| crystal | case | theory | calculated band-gap energy [eV] | experimental value |
|---|---|---|---|---|
| CdSiP₂ chalcopyrite | (001) in-plane biaxial strain of -1.5% | HSE06 hybrid DFT | 2.2 | unstrained CdSiP2 (I-42d): band gap = 2.1 eV (single crystal) |